- monoclinic Y3Co2Al9 [C2/m, monoclinic], Co_Y× (17-fold site), periodic cell with 28 atoms: TM near-Fermi-level density of states (DOS, window half-width ≈ 0.4 eV) 0.574 states/eV per atom